Computed values

Formula  Symmetry  Functional  N_3d(E_F) of Ca in states/(eV·Ca atom)  N_4d(E_F) of Pd in states/(eV·Pd atom)  N_5d(E_F) of Au in states/(eV·Au atom)  N_2p(E_F) of N in states/(eV·N atom)
Ca2PdAuN  P4/mmm, No. 123  r2SCAN meta-GGA  0.26  0.32  0.015  0.39